With ωB97M-V//ωB97X-D3(BJ), we obtain for the gas-phase DEA reaction CHFClBr + e⁻ → CHClBr + F⁻ (remark: not checked against measurements) a thermochemical onset at 0 K of 1.31 eV.
With r²SCAN, we obtain for a Zn atom (bonded to 4 O; 2.59 Å from the defect) at interstitial H (charge -1; as a hydroxyl; nearest metals In at 2.6 Å, Zn at 2.6 Å, Ga at 2.7 Å, Ga at 2.8 Å and In at 3.0 Å) in amorphous InGaZnO4 (remark: not checked against measurements; a learned potential made the glass; metals trap two of the electrons, and in HSE06 such forms are almost never as stable as charge +1; includes a lasting rearrangement of the glass; without the cell's charged background, about 0.2 eV higher per unit of positive charge; with the core hole its sign may differ) a Zn 1s BE shift (initial state only) vs. mean Zn BE of the defect-free film of -0.48 eV and an initial-state ΔBE(Zn 1s) vs. the same atom without the defect of -0.19 eV.